DFT results

Crystal & Symmetry & Functional & Energy of exfoliation [meV/Å²] \\
\hline
GeI₂ & R3̄m, no. 166 & r2SCAN+D4 & 9.8 \\